Calculated properties

the reaction HBr* → Br* + H* on Si-terminated NbSi2(10-12) | r2SCAN+rVV10//rev-vdW-DF2 (remark: the same calculation in rev-vdW-DF2 missed its lab check; the saddle is mainly another motion than the bond's breaking) | activation energy from the adsorbed reactant: 0.09 eV | E<sub>TS</sub> relative to the gas-phase reactant: -0.19 eV